DFT results

We ran r2SCAN+rVV10 on an unsupported (001) nanosheet comprising 4 cationic layers of t-Hf₀.₅Zr₀.₅O₂ (P42/nmc) (hkl relative to a 3.6 Å × 3.6 Å × 5.2 Å cell, alternating Hf and Zr cation planes, each surface covered with 2 H₂O per 26 Å² cell) (remark: this method missed its lab check; it may have no barrier to the lower form; only metastable) and found that its γ_surf (mean of both faces, relative to the crystal and free H2O at 0 K) is -0.01 J/m² and its mean H₂O uptake energy per molecule, relative to the adsorbate-free film (negative if downhill) is -1.350 eV.
When an unsupported (001) nanosheet comprising 6 cationic layers of t-ZrO₂ (P42/nmc) (ε_∥ = +3% (biaxial), both faces clean, symmetry constraints on, (hkl) in the 3.6 × 3.6 × 5.2 Å setting) is calculated with PBEsol on r2SCAN+rVV10 geometries (remark: not checked against measurements; keeps its phase only while its symmetry is held), the γ_surf (mean of both faces, relative to the equally strained crystal) is 1.33 J/m², the excess energy over the strain-free bulk monoclinic polymorph (P21/c) is 577.4 meV per cation and the absolute difference in E_vac between the top and bottom surfaces is 0.00 eV.
We ran HSE06 on r2SCAN+rVV10 geometries on an unsupported (112) nanosheet comprising 8 cationic layers of t-HfO₂ (P42/nmc) (planes indexed in a 3.6 Å × 3.6 Å × 5.2 Å cell, peroxide-type O adatom coverage of 1 per 36 Å² cell on each face) (remark: not checked against measurements) and found that its γ_surf (mean of both faces, relative to the crystal and free O2 at 0 K) is 1.45 J/m², its E − E_ref (ref.: bulk monoclinic P21/c with isolated O₂ at 0 K) is 566.8 meV per cation, its ΔE_bulk of the parent phase relative to the m-phase (P21/c) is 154.7 meV per cation, its adsorption energy per O atom as peroxide, relative to the bare film and O₂ (negative if favorable) is -0.533 eV, its absolute difference in E_vac between the top and bottom surfaces is 1.13 eV and its change in ionization potential relative to the bare film (from the bulk VBM, averaged over both surfaces) is 1.93 eV.
We ran PBEsol in Quantum ESPRESSO on r2SCAN+rVV10 geometries on a substrate-free brookite-type TiO₂ film ((010) orientation, 8 cation layers) (9.2 x 5.4 x 5.1 Å reference cell for hkl, uncovered surfaces) (remark: not checked against measurements) and found that its γ_surf (mean of both faces) is 0.98 J/m².